First-principles data

Within PBEsol, ZrHfSr<sub>2</sub>O<sub>6</sub> (Pmm2) (at 9 GPa) is found to have a mean electron mass of 0.53 electron masses.
Hg<sub>6</sub>TeS<sub>2</sub>Se<sub>3</sub> (C2) was studied in Stillinger-Weber (force field), where its volume equals 27.9 Å³ per atom.
Within PET-MAD-S 1.6+D3(BJ) (machine-learned potential), Al<sub>8</sub>Te<sub>2</sub>Se<sub>3</sub>S<sub>3</sub> (P3m1) is found to have an elastic constant C44 of 5.30 GPa and a Poisson's ratio (Hill average) of 0.297.
InB2N3 (C2/m) was studied in rev-vdW-DF2, where its volume equals 10.6 Å³ per atom.